## NiFeO2 (P4/mmm, #123), (001) biaxial strain, ε∥ = -2.25%, ε⊥ = 0
DFT-PBEsol results
calculated band gap: 0.0 eV

## cubic K2SiF6 (Fm-3m)
DFT-PBE results
static dielectric constant: 6